HfZr3O8 (Pmm2) by DFT (PBEsol) (remark: doubtful: it includes the strain energy of another functional's geometry) -> E_f -3.6 eV atom⁻¹
CeNiSn intermetallic (No. 194) by RPBE (remark: doubtful: it includes the strain energy of another functional's geometry) -> E_f -0.5 eV atom⁻¹
Ni2In-type magnesium stannide (No. 194) by DFT (PBEsol) -> E_f -0.2 eV atom⁻¹ [measured: Mg2Sn (Fm-3m): formation enthalpy = -78.4 kJ/mol]
TaNbO5 (I4mm) by DFT (PBEsol) -> E_f -2.6 eV atom⁻¹